Calculated properties

According to r2SCAN+rVV10, a Cl atom (in Cl4W; bonded to W, and to W of the surface; one of 3 alike) of reacted WCl6 (split into Cl4W (on W) and 2 × Cl (on W)) on bare W(110) (coverage 0.88 per nm²) (remark: other products may be lower) has a Cl–W bond length of 2.40 Å, a distance from adsorbate Cl to the bonded surface W atom of 2.57 Å and a height z (z = 0 at the top heavy atom of the adsorbate-free surface) of 2.6 Å.
According to r2SCAN+rVV10, a Cl atom (bonded to W, and to Co and Si of the surface) of intact adsorbed WOCl4 on clean Si-Co-Si trilayer-terminated CoSi2(111) (θ = 0.91 nm⁻²) (remark: partly dissociated, with a bond stretched by over 18%; at best metastable, as a reacted form is lower) has a Cl–W bond length of 2.85 Å, a distance from adsorbate Cl to the bonded surface Co atom of 2.34 Å, a distance from adsorbate Cl to the bonded surface Si atom of 2.41 Å and a height z (z = 0 at the top heavy atom of the adsorbate-free surface) of 1.8 Å.
According to r2SCAN+rVV10, a Cl atom (bonded to W, and to Si of the surface; one of 2 alike) of intact adsorbed WCl5 on bare, unpassivated NiSi(010) (space group No. 62, Pnma setting, b shortest) (θ = 0.89 nm⁻²) (remark: the thin slab distorts; the surface is metastable, as it has a lower form; at best metastable, as a reacted form is lower) has a Cl–W bond length of 2.62 Å, a distance from adsorbate Cl to the bonded surface Si atom of 2.22 Å and a height z (z = 0 at the top heavy atom of the adsorbate-free surface) of 2.0 Å.